We ran GW (G0W0@PBE) on TiNF (#216) and found that its calculated smallest direct gap is 3.364 eV.
We ran GLLB-SC on ordered Cd0.5Zn0.5Te (#8) (biaxially strained by +1.5% in the (001) plane) and found that its calculated smallest direct gap is 1.475 eV.